Simulation summary

Experiment gives LiNbO3 (R3c) a smallest direct gap of 4.0 eV (single crystal, 298 K, direct transition). Calculations on ilmenite lithium niobate with HSE06@PBE yield a calculated smallest direct gap of 5.873 eV.